DFT results

At the rev-vdW-DF2 level, InAlTe2 (space group P-6m2) shows an electron effective mass m* of 0.31 m_e.

At the HSEsol level, an isolated sheet of BiSb5Te9 (space group Cm) (2 layers thick) shows an ionisation energy of 5.17 eV.